| formula | space group | case | functional | remark | directionally averaged tensile surface stress [N/m] |
|---|---|---|---|---|---|
| PtIrSc2 (100) | No. 123 | outermost layer a half-occupied layer of Sc, subsurface IrPt | DFT (r2SCAN) | - | 3.2 |
| IrYSi3 (100) | No. 107 | outermost layer IrYSi3, subsurface IrYSi3 | DFT (r2SCAN) | - | 2.7 |
| HfAg3F7 (010) | No. 8 | outermost layer AgF, subsurface F | DFT (r2SCAN) | - | 1.1 |
| CoYGe (100) | No. 62 | outermost layer Ge, subsurface Co | DFT (r2SCAN) | - | 0.9 |
| SrGeS3 | C2/m | (11-1) surface, ending in S over S and GeS | r²SCAN+rVV10 | - | 0.7 |
| cubic Laves phase Rh2Gd (111) | - | outermost layer a half-occupied layer of Rh, subsurface Gd | DFT (r2SCAN) | - | 2.7 |
| Ba8IrPt2Au | Cmmm | (001) surface, ending in half a plane of Ba2Au over Pt | DFT (r2SCAN) | - | 0.3 |
| Fe2TiSi | Fm-3m | (110) surface, ending in Fe2TiSi over Fe2TiSi | DFT (r2SCAN) | - | 3.6 |
| NdCuW2O8 | P-1 | (001) surface, ending in half a plane of Cu over O | DFT (r2SCAN) | 4f levels left out | -0.4 |
| ZrCuSiAs-type MnLaAsO (101) | - | outermost layer La, subsurface MnO | DFT (r2SCAN) | - | 0.3 |
| Y4CS2 | Cmmm | (010) surface, ending in half a plane of Y2C over Y | DFT (r2SCAN) | - | 0.5 |
| AlRh2Sc (100) | No. 225 | outermost layer a half-occupied layer of Rh, subsurface ScAl | DFT (r2SCAN) | - | 2.0 |
| Bi2Pb2Te5 (10-10) | No. 164 | outermost layer Te (out of BiTe2), subsurface BiTe (out of BiTe2) and Pb2Te | r²SCAN+rVV10 | - | 0.6 |
| V2Te9 (010) | No. 15 | outermost layer 3 Te, subsurface 2 Te | r²SCAN+rVV10 | - | 0.0 |
| Sr3Mg2Cu2P4 | P-3m1 | (0001) surface, ending in Mg over P | DFT (r2SCAN) | - | 0.9 |
| Y2CSe (0001) | No. 166 | outermost layer a half-occupied layer of Se, subsurface Y | DFT (r2SCAN) | - | 0.2 |
| Pt5Pa (110) | No. 216 | outermost layer a half-occupied layer of Pt, subsurface PaPt3 | DFT (r2SCAN) | - | 2.1 |
| V2Ba2O7 (010) | No. 12 | outermost layer Ba, subsurface 2 O | DFT (r2SCAN) | - | 0.3 |
| Rb2UO2Cl4·2H2O (001) | No. 2 | outermost layer H (out of ClH), subsurface OH, Cl (out of ClH) and Rb | DFT (r2SCAN) | - | 0.0 |
| HoRh2Ge2 | I4/mmm | (001) surface, ending in half a plane of Ho over Ge | DFT (r2SCAN) | - | 0.4 |
| CdHg3Te4 (010) | No. 31 | outermost layer HgCdTe2, subsurface Hg2Te2 | r²SCAN+rVV10 | - | 0.3 |
| TlGd2 (0001) | No. 194 | outermost layer a half-occupied layer of Gd, subsurface GdTl | DFT (r2SCAN) | - | 0.7 |
| RhLaF6 (01-12) | No. 148 | outermost layer F, subsurface 2 F | DFT (r2SCAN) | - | 1.4 |
| orthorhombic perovskite PbSrO3 (001) | - | outermost layer 2 O, subsurface O | DFT (r2SCAN) | - | 1.7 |